Calculated properties

α-cristobalite SiO₂(101) with a single-silanol density of 4.9 nm⁻², reaction O-H* + O-Mg(C5H5)* → (O)2Mg* + CpH (later ligand exchange; following O-H* + MgCp2 → O-Mg(C5H5)* + CpH; the grafted Mg is bonded to one O and one OH of the surface), cell area 1.63 nm² | transition-state theory on HSE06-D3(BJ)//r²SCAN+rVV10 (remark: r2SCAN+rVV10 missed its lab check on barriers; a lower path may exist; may be largely strain; the products lie above the transition state) | log₁₀(k/s⁻¹) for barrier crossing at 100 °C: 9.4 | log₁₀(k/s⁻¹) for barrier crossing at 200 °C: 10.1 | log₁₀(k/s⁻¹) for barrier crossing at 300 °C: 10.5 | log₁₀(k/s⁻¹) for barrier crossing at 400 °C: 10.9